Computed values

[r2SCAN+rVV10] OH-terminated amorphous Al2O3 (7.2 OH nm⁻²), reaction C3H9OSi* + H2 → C3H10OSi + H* at a full inhibitor layer of chlorotrimethylsilane (bound by SiMe3Cl + H* → SiC3H9* + HCl; 2.7 per nm²), cell footprint 1.11 nm² (remark: one patch of a glass that a learned potential made; the slab has a lower form): Bader charge of the reacting Al atom at the transition state = 2.59 e, Bader charge of the reacting O atom at the transition state = -1.53 e
[HSE06 on r2SCAN geometries] amorphous In2O3, O atom (bonded to 4 In at 2.10 to 2.29 Å), defect-free, quenched sample 2 (remark: such values missed their lab check; a learned potential made the glass; the sign means little, as η is near 1): ¹⁷O quadrupole coupling C_Q (eQV_zz/h) = 2.19 MHz
[transition-state theory on rev-vdW-DF2//r2SCAN+rVV10] a-Si3N4 with an areal density of 4.3 per nm² for NH2 and 4.3 per nm² for NH, reaction MoF6 → MoF5* + F* at a full inhibitor layer of acetic acid (bound by AcOH + NH2* → C2H3O2* + NH3; 4.3 per nm²), less one molecule per cell,, 1.16 nm² supercell, gas pressure 10 Pa (remark: not checked against measurements; its edge-sharing tetrahedra may be unusually reactive; one patch of a glass that a learned potential made; the slab has a lower form; with estimated vibrations): Arrhenius activation energy for reaction from the adsorbed state (400 °C) = 0.59 eV, log10 of the first-order rate constant for reaction of the adsorbed species, in s⁻¹, at 400 °C = 8.4, log10 of the reverse rate constant in s⁻¹ at 400 °C = 5.9, log10 of the gross forward rate per site in s⁻¹ at 400 °C, not corrected for the reverse reaction = -0.9
[B2GP-PLYP-D3(BJ)//ωB97X-D3(BJ)] the gas-phase dissociative ionization e⁻ + SiH2FBr → SiH2Br⁺ + F + 2 e⁻ (remark: not checked against measurements): 0 K thermochemical limit for the reaction = 14.19 eV